Computed values

With r²SCAN on HSE06 geometries, we obtain for Mn on Zr's site in monoclinic ZrO2 (P21/c) (charge -2, spin 5/2, about C1 symmetry, nucleus: Mn with 7 O at 2.09 to 2.45 Å, part of the defect and with the most spin) (remark: transition-metal guests' couplings missed their lab check; the orbital term is left out, and may be large) a ⁵⁵Mn Fermi contact parameter of -139 MHz and an axial hyperfine constant b(⁵⁵Mn) (A∥ = A$_{iso}$ + 2b) of -0.76 MHz.